Computed values

When a Zn atom (bonded to 4 O at 1.92 to 2.02 Å) in amorphous InGaZnO4 (cooled at 270 K/ps) (defect-free, quenched sample 8) is calculated with DFT-r2SCAN (remark: such values missed their lab check; a learned potential made the glass), the electric quadrupole interaction constant C_Q(⁶⁷Zn) is 17.0 MHz and the electric field gradient asymmetry parameter is 0.41.